Task: estimate the DFT-HSE06 result for Cr at the Al position in CuAu-I GaAlAs2 (an ordered alloy).
Answer: nearest-neighbour Cr–As distance, charge state +1 2.44 Å, displacement of Cr from the lattice site in charge state +1 0.04 Å, nearest-neighbour Cr–As distance, charge state 0 2.46 Å, displacement of Cr from the lattice site in charge state 0 0.09 Å, nearest-neighbour Cr–As distance, charge state -1 2.48 Å and displacement of Cr from the lattice site in charge state -1 0.02 Å